First-principles data

With DFT (r2SCAN), we obtain for NaNd2OsO6 [P21/c] (remark: 4f levels left out; 4f moments left out) a band-gap shift per unit pressure of -12.4 meV/GPa, a theoretical volumetric deformation potential of the energy gap of 1.55 eV, a theoretical rate of change of the minimum vertical gap with the natural logarithm of volume of 1.95 eV, a normalized volume derivative of the magnetic moment, (V/M)(dM/dV) of 0.08 and a bulk modulus (K) of 125 GPa.
With DFT (r2SCAN), we obtain for rhombohedral CaSc(BO3)2 [R-3, #148] a 3d-projected electron count per Sc site in the occupied bands of 1.1, an occupied Sc 3d band center relative to the Fermi level of -3.03 eV, a 2p-projected electron count per B site in the occupied bands of 1.0, an occupied B 2p band center relative to the Fermi level of -4.17 eV, a 2p-projected electron count per O site in the occupied bands of 4.9 and an occupied O 2p band center relative to the Fermi level of -2.55 eV.
With DFT (r2SCAN), we obtain for Pd3PtAg2 [P21/m] a reflectance at 450 nm of 58 %, a reflectance at 550 nm of 64 %, a reflectance at 633 nm of 66 % and a reflectance at 650 nm of 67 %.
With DFT (r2SCAN), we obtain for tetragonal Fe2Rh9Pd [P4/mmm, #123] a Fe 3d projected DOS at the Fermi level (states/eV per Fe atom) of 0.45, a Rh 4d projected DOS at the Fermi level (states/eV per Rh atom) of 1.19 and a Pd 4d projected DOS at the Fermi level (states/eV per Pd atom) of 1.21.
Calculations on rhombohedral MgGeP [R-3m, #166] with DFT (r2SCAN) yield a formation energy per atom of -0.38 eV per atom.
Calculations on Pd3Ag2Sb2 [R-3m] with DFT (r2SCAN) yield an interband contribution to ε2 at 0.5 eV of 30, an interband contribution to ε2 at 0.75 eV of 31, an interband contribution to ε2 at 1 eV of 27, an interband contribution to ε2 at 1.25 eV of 21, an interband contribution to ε2 at 1.5 eV of 24 and an interband contribution to ε2 at 2 eV of 17.
With DFT (r2SCAN), we obtain for tetragonal MgNb2Pd9 [P4/mmm, #123] a formation energy per atom of -0.48 eV per atom.
With r2SCAN+rVV10, we obtain for Cs2LiGeBr5 [Cmc21] a Bader volume averaged over Cs sites of 37.8 Å3, a Bader volume averaged over Li sites of 3.9 Å3, a Bader volume averaged over Ge sites of 18.6 Å3 and a Bader volume averaged over Br sites of 41.7 Å3.
Calculations on Bi5O7I [Ibca] with r2SCAN shifted to the HSE06 gap + SOC yield a threshold energy for direct absorption of 1 per micrometer of 3.35 eV, a theoretical onset energy in excess of the band gap Eg of 0.27 eV, a threshold energy for direct absorption of 10 per micrometer of 3.64 eV, a direct-transition absorption coefficient α(589 nm) of 0.00 per μm and an ideal solar conversion efficiency of a 0.5 micron thick PV cell without phonon-assisted absorption of 2.1 %.
With r2SCAN+rVV10, we obtain for tetragonal Sr4GaAs4 [P42/nmc, #137] a shear elastic modulus of 23.9 GPa, a Young's modulus of elasticity of 61.2 GPa, a Poisson's coefficient ν of 0.28, a ρ_calc of 4.59 g/cm^3, a bulk modulus (K) of 46.7 GPa and a universal anisotropy factor AU of 0.47.
With DFT (r2SCAN), we obtain for monoclinic La3NiC4 [C2/m, #12] an electric field gradient Vzz at Ni of -5.07 ×10²¹ V/m², an EFG asymmetry parameter η at the Ni site of 0.33, a magnitude of CQ(Ni) of 19.9 MHz and a max. NQR freq. (Ni) of 10.1 MHz.
With DFT (r2SCAN), we obtain for rhombohedral EuTi(BO3)2 [R-3, #148] a mean Bader effective charge QB of Eu of 1.83 e, a mean Bader effective charge QB of Ti of 2.36 e, a mean Bader effective charge QB of B of 2.42 e and a mean Bader effective charge QB of O of -1.50 e.
With DFT (r2SCAN), we obtain for orthorhombic Mg6Au5Zn [Immm, #71] a theoretical Eg of 0.00 eV.
With DFT (r2SCAN), we obtain for Rh2GaB2 [I4/mmm] an interband contribution to ε2 at 0.5 eV of 62, an interband contribution to ε2 at 0.75 eV of 33, an interband contribution to ε2 at 1 eV of 18, an interband contribution to ε2 at 1.25 eV of 8.9, an interband contribution to ε2 at 1.5 eV of 6.8 and an interband contribution to ε2 at 2 eV of 6.2.
With hybrid DFT (HSE06), we obtain for orthorhombic Cs2CuVSe4 [Fddd, #70] a theoretical Eg of 1.97 eV.
With DFT (r2SCAN), we obtain for tetragonal La2YPd4Ge3 [P-4m2, #115] a DOS at EF of 0.75 per eV per atom.
Calculations on hexagonal BaZnGe [P63/mmc, #194] with DFT (r2SCAN) yield an interband contribution to ε2 at 3 eV of 14 and an interband contribution to ε2 at 5 eV of 7.1.
With hybrid DFT (HSE06), we obtain for trigonal PdPt2Se6 [P-31m, #162] a theoretical Eg of 0.00 eV.
Calculations on monoclinic CsPuCl4 [P21/c, #14] with r2SCAN+rVV10 yield a Pu magnetic moment of 4.68 μ_B.
With DFT (r2SCAN), we obtain for Mg4Ag5Zn [P4/mmm] an electric field gradient Vzz at Zn of -0.63 ×10²¹ V/m², an EFG asymmetry parameter η at the Zn site of 0.00, a magnitude of CQ(Zn) of 1.86 MHz and a max. NQR freq. (Zn) of 0.559 MHz.
Calculations on cubic MgHfRhPd [F-43m, #216] with DFT (r2SCAN) yield a mean Bader effective charge QB of Mg of 1.58 e, a mean Bader effective charge QB of Hf of 1.68 e, a mean Bader effective charge QB of Rh of -1.77 e and a mean Bader effective charge QB of Pd of -1.49 e.
Calculations on C10H16Br2N2O2S [P-1] with r2SCAN+rVV10 yield a hole eff. mass (14° from [1−10]) of 25 m_0 and a hole eff. mass (10° from [110]) of 43 m_0.
With DFT (r2SCAN), we obtain for tetragonal TiAl2Si [I4/mmm, #139] a 3d-projected electron count per Ti site in the occupied bands of 3.2, an occupied Ti 3d band center relative to the Fermi level of -2.20 eV, a 3p-projected electron count per Al site in the occupied bands of 2.2, an occupied Al 3p band center relative to the Fermi level of -4.50 eV, a 3p-projected electron count per Si site in the occupied bands of 2.7 and an occupied Si 3p band center relative to the Fermi level of -4.35 eV.
With r2SCAN+rVV10, we obtain for rhombohedral Tl2SrCaCl6 [R3, #146] an energy above the convex hull of 47 meV atom⁻¹, an atomisation energy per atom of 3.85 eV per atom, a ρ_calc of 4.02 g/cm^3 and a formation energy with SOC of -2.138 eV per atom.
With r2SCAN+rVV10, we obtain for trigonal AgTaNbS4 [P3m1, #156] a Bader volume averaged over Ag sites of 19.4 Å3, a Bader volume averaged over Ta sites of 12.9 Å3, a Bader volume averaged over Nb sites of 13.0 Å3 and a Bader volume averaged over S sites of 21.4 Å3.
With r2SCAN+U shifted to the HSE06 gap, we obtain for MgMnV2O6 [Cm] a theoretical onset energy in excess of the band gap Eg of 0.01 eV, a threshold energy for direct absorption of 10 per micrometer of 2.52 eV, a direct-transition absorption coefficient α(589 nm) of 0.00 per μm and an ideal solar conversion efficiency of a 0.5 micron thick PV cell without phonon-assisted absorption of 12.5 %.
With DFT (r2SCAN), we obtain for orthorhombic calcium indium sulfide [Imma, #74] a theoretical smallest valence-to-conduction band separation at the same k-point of 0.88 eV. Experimentally, CaIn2S4 (Fd-3m) has a band gap of 1.98 eV.
Calculations on tetragonal Ti5TaCo4 [P4/mmm, #123] with DFT (r2SCAN) yield an unsigned on-site spin magnetic moment (Co, w/ SOC) of 1.39 μ_B and a net spin moment with SOC of 3.38 μB per formula unit.
Calculations on Ca2InAlS5 [Cmc21] with r2SCAN shifted to the HSE06 gap yield a long-wavelength refractive index of 2.35, an ε_inf of 5.53, a refractive index at 589 nm of 2.47, a double refraction at long wavelengths of 0.011, a birefringence value (Δn) at λ = 589 nm of 0.014 and a V-number of 15.
Calculations on trigonal Y4ZrSi3 [P-31m, #162] with DFT (r2SCAN) yield a B0 of 81 GPa.
Calculations on orthorhombic Mg2SnGeN4 [Pmn21, #31] with DFT (r2SCAN) yield an a-axis electron effective mass of 0.18 m_0, a conduction-band effective mass along c of 0.22 m_0 and a me*[010] of 0.24 m_0.
Calculations on monoclinic Pb5SeS4 [C2/m, #12] with r2SCAN+rVV10 yield a Bader volume averaged over Pb sites of 24.6 Å3, a Bader volume averaged over Se sites of 31.4 Å3 and a Bader volume averaged over S sites of 28.3 Å3.